First-principles data

Calculations on AlClF on Al-terminated RuAl(100) with optB88-vdW//rev-vdW-DF2 (remark: the same calculation in rev-vdW-DF2 missed its lab check) yield a formation energy w.r.t. Al(s) + HCl(g) + HF(g) + H2(g) of -3.78 eV.